{"formula": "Mg3ZnSi4O12", "sg": "#5", "xc": "HSE", "remark": "doubtful: it includes the strain energy of another functional's geometry", "mixing energy relative to ZnSiO3 and MgSiO3 in the Ibam structure [meV/atom]": -1.827}
{"formula": "MgZnSi2O6", "sg": "#23", "xc": "LDA", "remark": "doubtful: it includes the strain energy of another functional's geometry", "mixing energy relative to ZnSiO3 and MgSiO3 in the Ibam structure [meV/atom]": -3.596}